| Formula | Space group | Method | Average Zn-site bond length (2 nearest neighbors) [Å] |
|---|---|---|---|
| monoclinic Ag2ZnS2 | P21/c | DFT-PBEsol | 2.211 |